Within r²SCAN + T-matrix and Boltzmann transport, a Ta substitutional on Al (TaAl) in zinc blende AlP [No. 216] (neutral defect with 2 unpaired electrons, concentration 1 × 10²⁰ cm⁻³, T = 300 K, RTA) (remark: this method missed its lab check; leaves out scattering by the defect's spin or reorientation) is found to have a phonon frequency (below which 50% of the heat is carried) of 4.2 THz and a phonon mean free path (below which 50% of the heat is carried) of 57 nm.
Co on Si's site in 4H-SiC [P63mc] (4H polytype, hexagonal (h) Si site, charge +1, no free-carrier scattering, 1e20 defects/cm³, 300 K, relaxation-time approximation) was studied in r²SCAN + T-matrix and Boltzmann transport (remark: this method missed its lab check on dopants that give free carriers; the defect's scattering is probably a little low), where its phonon frequency (below which 50% of the heat is carried) equals 3.3 THz and its phonon mean free path (below which 50% of the heat is carried) equals 1300 nm.